Computed values

Task: estimate the DFT-r2SCAN result for LaTeO4F (C2/m).
Answer: average Bader volume of La 18.0 Å^3, average Bader volume of Te 13.1 Å^3, average Bader volume of O 18.4 Å^3 and average Bader volume of F 17.2 Å^3

Task: estimate the DFT-r2SCAN result for BiMoO4F (C2/m).
Answer: average Bader volume of Bi 17.0 Å^3, average Bader volume of Mo 11.4 Å^3, average Bader volume of O 17.7 Å^3 and average Bader volume of F 16.7 Å^3

Q: What does r²SCAN+U give for LiCaMoF6 (P42nm)?
A: The average Bader volume of Li is 3.3 Å^3, the average Bader volume of Ca is 11.6 Å^3, the average Bader volume of Mo is 13.0 Å^3 and the average Bader volume of F is 15.4 Å^3.

Q: What does DFT-r2SCAN give for La8CoPdPt2 (P2/m)?
A: The average Bader volume of La is 29.8 Å^3, the average Bader volume of Co is 29.6 Å^3, the average Bader volume of Pd is 38.9 Å^3 and the average Bader volume of Pt is 39.7 Å^3.

Task: estimate the DFT-r2SCAN result for BaInSn (P63/mmc).
Answer: average Bader volume of Ba 30.2 Å^3, average Bader volume of In 32.2 Å^3 and average Bader volume of Sn 42.6 Å^3

Task: estimate the DFT-r2SCAN result for ZrTi2B6 (P6/mmm).
Answer: average Bader volume of Zr 11.1 Å^3, average Bader volume of Ti 8.7 Å^3 and average Bader volume of B 9.0 Å^3

Q: What does r²SCAN+rVV10 give for Ga2AsSe4 (P4/nnc)?
A: The average Bader volume of Ga is 13.5 Å^3, the average Bader volume of As is 22.5 Å^3 and the average Bader volume of Se is 30.7 Å^3.

Task: estimate the DFT-r2SCAN result for Ba3ScIr2O9 (P-3m1).
Answer: average Bader volume of Ba 20.9 Å^3, average Bader volume of Sc 8.2 Å^3, average Bader volume of Ir 11.4 Å^3 and average Bader volume of O 11.8 Å^3